DFT results

r²SCAN (CP2K, relaxed) predicts that the Be jump along Si(0)-Si(2+)-O in model A of the SiO₂/Si(001) interface (entry 30, Si-Si distance 2.39 Å, Si-O-Si angle 141°) with a net charge of +1 has a reaction energy ΔE for the diffusion step of -0.776 eV and a migration energy of 0.392 eV.

PET-MAD (a learned potential) predicts that B hopping along Si⁰-Si²⁺-O at a Si(001)/SiO2 interface, model B (entry 28: Si-Si 2.36 Å, Si-O-Si 143°) at +6.0% strain has a reaction energy ΔE for the diffusion step of -0.0991 eV and a migration energy of 1.66 eV.

PET-MAD (a learned potential) gives S hopping along Si⁰-Si³⁺-SiH2(for O) at a Si(111)/SiO2 interface, model E (entry 33: Si-Si 2.43 Å, Si-O-Si 131°) a reaction energy ΔE for the diffusion step of 0.719 eV and a migration energy of 3.73 eV.

PET-MAD (a learned potential) predicts that Li migration along O-Si⁴⁺-P (P substituting for O) in a-SiO₂ (model E, site 37, Si-O-Si angles 121° and 139°) has a reaction energy ΔE for the diffusion step of 0.428 eV and a migration energy of 0.676 eV.

PET-MAD (a learned potential) gives O hopping along Ge(for Si³⁺)-CH2(for O)-Si⁴⁺ in amorphous SiO2 with an oxygen vacancy (across 38: Si-O-Si 148°) at +5.0% strain a reaction energy ΔE for the diffusion step of -0.304 eV and a migration energy of 1.91 eV.

HSE06 (VASP, on a learned potential's structure) gives P hopping along Si³⁺-O-Si⁴⁺ at a Si(110)/SiO2 interface, model A (across 19: Si-O-Si 143°) at +4.4% strain a reaction energy ΔE for the diffusion step of 0.0637 eV and a migration energy of 1.14 eV.

HSE06 gives the copper defect of charge +1 moving along an O-Si⁴⁺-O linkage in amorphous SiO₂ (structure B, around site 55, Si-O-Si bridging angles 130° and 135°) a reaction energy ΔE for the diffusion step of 0.824 eV and a migration energy of 0.824 eV.

HSE06 (CP2K, on a learned potential's structure) gives C moving between two O atoms bonded to the same Si⁴⁺ at the Si(001)/SiO₂ interface (model A, around site 30, with Si–O–Si angles of 161° and 154°) a reaction energy ΔE for the diffusion step of -0.584 eV and a migration energy of 1.08 eV.